crystal & space group & case & theory & remark & result & expt. \\
\hline
Al$_4$GeTe$_4$ & I-4 & - & r2SCAN+rVV10 & - & E$_{form}$ -0.45 eV per atom & - \\
Pd$_{12}$Cu$_6$Sb & R-3 & - & r2SCAN & - & E$_{form}$ -0.15 eV per atom & - \\
PbGe$_7$ & P-43m & (310) facet & r2SCAN & - & surface energy per unit area 0.89 J/m² & - \\
PbY$_2$O$_2$ & I4/mmm & (101) facet & r2SCAN & - & surface energy per unit area 0.87 J/m² & - \\
Sc$_2$Ti$_2$N$_3$ & C2/m & Be in an interstitial position & r2SCAN & - & interstitial beryllium binding energy -2.14 eV; ΔV on adding one Be atom 6.3 Å³; ΔM$_{tot}$ of the cell on adding one Be atom 0.00 μ_B & - \\
Sr$_2$H$_3$I & P-3m1 & - & r2SCAN+rVV10 & - & average volume per atom 19.5 Å³ per atom & - \\
LaBiTe & P4/nmm & (001) facet & r2SCAN & - & surface energy per unit area 0.38 J/m² & - \\
BaLa2MgO5 & I4/mcm & - & r2SCAN & - & depth of the hole polaron level 1.58 eV; self-trapping energy E$_{ST}$ of a hole 0.55 eV; STH level depth on oxygen 1.58 eV & - \\
Os$_2$Si & Pnma & - & r2SCAN & - & crystallographic density D$_x$ 16.96 g/cm^3; energy above the convex hull of competing phases 156 meV/atom; atomization energy per atom 7.06 eV per atom; DOS(E$_F$) 0.58 per eV per atom & - \\
Hf3Co2Si3 & Cmcm & (130) surface & r2SCAN & - & surface energy per unit area 2.09 J/m² & - \\
YMoC$_2$ & Pnma & (100) facet & r2SCAN & - & workfunction 4.09 eV & - \\
CdSiN$_2$ & Pna2$_1$ & (010) facet & r2SCAN & - & surface energy per unit area 1.92 J/m² & - \\
kalsilite KAlSiO$_4$ & P31c & (10-12) facet & r2SCAN+rVV10 & - & surface energy per unit area 1.62 J/m² & - \\
Ce$_3$Th$_4$O$_{14}$ & C2/m & - & r2SCAN & - & average volume per atom 14.1 Å³ per atom & - \\
Ce$_3$Rh$_4$ & R-3 & (11-20) facet & r2SCAN & - & workfunction 3.54 eV & - \\
CuZnGaTe$_3$ & Cm & (112) facet & r2SCAN & - & surface energy per unit area 0.35 J/m² & - \\
scheelite LuPO$_4$ & - & - & HSE06 & - & calculated bandgap energy 7.83 eV & LuPO4 (I41/amd): band gap = 8.27 eV (approximate) \\
ordered Mg$_{0.25}$Hg$_{0.75}$Se & P-43m & (100) facet & HSE06, as a correction to r2SCAN+rVV10 & - & IP (HSE06) 5.90 eV; EA (HSE06, most stable surface) 5.14 eV & - \\
Ba$_2$ZnSn$_3$ & Fmmm & - & r2SCAN & - & mean formation energy of a set of vacancies 0.85 eV & - \\
Rh5InGa4 & P4/mmm & - & r2SCAN & - & E$_{form}$ -0.69 eV per atom & - \\
MgCoNi & Amm2 & - & r2SCAN & - & E$_{form}$ -0.06 eV per atom & - \\
ordered In$_2$Se$_{0.5}$S$_{2.5}$ & P3m1 & - & r2SCAN+rVV10 & - & average volume per atom 24.6 Å³ per atom & - \\
TlScTe2 & R-3m & - & r2SCAN & - & E$_{form}$ -1.09 eV per atom & - \\
Sc$_2$TaC$_3$ & Immm & (010) facet & r2SCAN & on (010), next to C and Sc & ΔE‡_diss from H$_2$(g) (r²SCAN) 0.34 eV; energy barrier for H$_2$ dissociation from the molecularly adsorbed state (r²SCAN) 0.45 eV; energy of the H$_2$ dissociation transition state with the r2SCAN functional 0.34 eV & - \\